{"formula": "Cs3MnO4", "sg": "I-42m", "case": "on the lattice of Cs3ReO4", "xc": "hybrid DFT (HSE06)", "mean distance to the nearest neighbour [Å]": 2.209, "mean distance from the Mn site to its 4 nearest neighbours [Å]": 1.690}
{"formula": "LaAsO3", "sg": "R3m", "case": "on the lattice of LuAsO3", "xc": "hybrid DFT (HSE06)", "mean distance to the nearest neighbour [Å]": 1.830, "mean distance from the La site to its 6 nearest neighbours [Å]": 2.296}
{"formula": "NiGe3S2Te2", "sg": "R-3m", "case": "on the lattice of SnGe3S2Te2", "xc": "DFT (r2SCAN)", "mean distance to the nearest neighbour [Å]": 2.859, "mean distance from the Ni site to its 6 nearest neighbours [Å]": 2.695}
{"formula": "Ga3In4As4Sb3", "sg": "R3m", "case": "+2% biaxial strain in the (0001) plane, other dimensions held", "xc": "DFT (r2SCAN)", "mean distance to the nearest neighbour [Å]": 2.595, "shortest distance from In to its first shell of neighbours [Å]": 2.665, "longest distance from In to its first shell of neighbours [Å]": 2.861}
{"formula": "Mg2SiGeO6", "sg": "P1", "case": "+1.5% uniaxial strain along [001], other dimensions held", "xc": "DFT (r2SCAN)", "mean distance to the nearest neighbour [Å]": 1.772, "shortest distance from Mg to its first shell of neighbours [Å]": 1.826, "longest distance from Mg to its first shell of neighbours [Å]": 2.334}
{"formula": "Sn4SO7", "sg": "R3", "case": "on the lattice of Pb4SO7", "xc": "DFT-PBEsol", "mean distance to the nearest neighbour [Å]": 2.194, "mean distance from the Sn site to its 7 nearest neighbours [Å]": 2.352}
{"formula": "Au3Bi3Te5Se", "sg": "Cm", "xc": "DFT (r2SCAN)", "mean distance to the nearest neighbour [Å]": 2.784, "lattice constant a [Å]": 8.268, "lattice constant b [Å]": 12.87, "lattice constant c [Å]": 7.706, "β of the conventional cell [°]": 114.3, "mean distance from the Au site to its 6 nearest neighbours [Å]": 3.055}
{"formula": "Ba2Zn2Sn", "sg": "C2/c", "case": "on the lattice of Ba2Au2Sn", "xc": "DFT (r2SCAN)", "mean distance to the nearest neighbour [Å]": 2.987, "mean distance from the Zn site to its 10 nearest neighbours [Å]": 3.304}
{"formula": "HfV2Ta6C6", "sg": "Immm", "case": "-3.6% biaxial strain in the (010) plane, other dimensions held", "xc": "DFT (r2SCAN)", "mean distance to the nearest neighbour [Å]": 2.078, "shortest distance from Hf to its first shell of neighbours [Å]": 2.164, "longest distance from Hf to its first shell of neighbours [Å]": 2.164}
{"formula": "Hf2Fe7", "sg": "C2/m", "case": "+2.25% shear strain between [100] and [010]", "xc": "DFT (r2SCAN)", "mean distance to the nearest neighbour [Å]": 2.513, "shortest distance from Fe to its first shell of neighbours [Å]": 2.393, "longest distance from Fe to its first shell of neighbours [Å]": 2.872}
{"formula": "Al4As3Sb", "sg": "R3m", "case": "+2% uniaxial strain along [0001], other dimensions held", "xc": "hybrid DFT (HSE06)", "mean distance to the nearest neighbour [Å]": 2.506, "shortest distance from As to its first shell of neighbours [Å]": 2.488, "longest distance from As to its first shell of neighbours [Å]": 2.504}
{"formula": "CdAl4Sb4Se", "sg": "R3m", "case": "+2.4% uniaxial strain along [11-20], other dimensions held", "xc": "hybrid DFT (HSE06)", "mean distance to the nearest neighbour [Å]": 2.633, "shortest distance from Al to its first shell of neighbours [Å]": 2.420, "longest distance from Al to its first shell of neighbours [Å]": 2.700}